Ta3NbN4 in C2, shear strain of +1.12% between the [010] and [100] directions; rev-vdW-DF2; hole effective mass mh* harmonically averaged over directions: 0.178 m_e
Ga5P2As2Sb in I-4m2; TPSS; calculated min. direct gap: 0.661 eV